DFT results

[DFT (r2SCAN)] Ni at the (11-22)[1-100] symmetric tilt grain boundary in hcp Ru, substituting for Ru 1.2 Å from the boundary plane, one solute atom per 0.95 nm² (remark: this method missed its lab check): dopant or impurity segregation energy, bulk Ru substitutional site as zero (negative if trapped) = -0.17 eV